- diamond cubic silicon in Fd3̄m, pair made of a substitutional tin dopant and a chromium interstitial defect, charge +1, spin 5/2, about C2v symmetry, nucleus: Cr with 9 Si at 2.48 to 2.78 Å and 1 Sn at 2.84 Å, part of the defect and with the most spin: HSE06 hybrid DFT (remark: not checked against measurements) eQV_zz/h at the ⁵³Cr nucleus 2.01 MHz, electric field gradient asymmetry parameter 0.19
- fluorinated monoclinic HfO2(001), with 7.6 bridging F per nm², surface Hf atom (bonded to 4 O and 2 F, and to Cl of the adsorbate; 1.0 Å below the adsorbate-free surface's top heavy atom) beside intact adsorbed BCl3, coverage 0.95 per nm²: r2SCAN on r2SCAN+rVV10 geometries (remark: one of several forms of this termination; the surface is metastable, as it has a lower form; partly dissociated, with a bond stretched by over 18%) ground-state QTAIM charge of Hf 2.67 e, final-state partial charge on Hf from Bader analysis, including the charge of the core hole 2.80 e
- SiO₂(101) (α-cristobalite, 4.9 single silanols/nm²), band of the torsion of OH bonded to Si (mixed with the bend of OH bonded to Al; the lower in wavenumber of 2 such; one mode per cell) at the reacting site after the step Al-O-H* + Hf(NMe2)4 → Al-O-Hf(NMe2)3* + HNMe2 (earlier: AlMe3 monomer binds at O-H and loses Me as CH4, then H2O replaces the grafted group's Me with OH, releasing CH4 (twice)), 1.6 nm² per periodic cell: r2SCAN+rVV10 (remark: the product may have lower forms) contrib. of named motion to band 58 %
- OH-terminated α-Al₂O₃(0001) with 15.3 bridging OH nm⁻², band of the antisymmetric Al-O stretch of O bonded to two Al and Hf (mixed with the skeletal bend at Hf bonded to Cl and three O; 3 modes per cell) at the reacting site after the step O-H* + (O)2HfCl2* → (O)3HfCl* + HCl (earlier: HfCl4 binds at O-H and loses Cl as HCl, then the grafted group loses Cl as HCl to another O-H), 1.4 nm² per periodic cell: rev-vdW-DF2 (remark: not checked against measurements; the product may have lower forms; less sure, as it couples to atoms that were held) integrated IR absorption intensity per cell, polarised along the surface normal 8.6 km/mol